DFT results

| compound | case | method | remark | result |
|---|---|---|---|---|
| silicon (100)-(2×1) with a single fluorine on each dimer atom | etch step (*Si)2(*SiF)Si• + IF5(g) → (*Si)2(*SiF)SiF + IF4(g) (the dangling bond taking F from IF5), 1.18 nm^2 surface supercell | HSE06-D3(BJ)//r2SCAN+rVV10 | not checked against measurements | adsorption energy of the unreacted molecule (negative = exothermic) -0.52 eV; E_rxn, isolated reactants to isolated products -1.69 eV; final-state energy before desorption, relative to the separated reactants -2.03 eV; E_des(product) 0.34 eV |
| hydroxylated α-cristobalite SiO2(101) with 4.9 single silanols per nm² | reaction O-Hf(NEtMe)3* + H → O-Hf(NEtMe)2(NMeCHMe)* + H2 (hydrogen abstraction by a radical; following O-H* + Hf(NEtMe)4 → O-Hf(NEtMe)3* + HNEtMe; the grafted Hf is bonded to one O and one OH of the surface), periodic surface cell, 1.63 nm² | r2SCAN+rVV10 | not checked against measurements | precursor-state adsorption energy before reaction (negative = bound) -0.10 eV; energy of reaction between isolated reactants and isolated products -0.62 eV; energy of the separated products relative to the separated reactants, at the best site found -0.75 eV; product-complex energy relative to the separated reactants (products adsorbed, not yet desorbed) -0.67 eV; energy required to desorb the gaseous product 0.05 eV |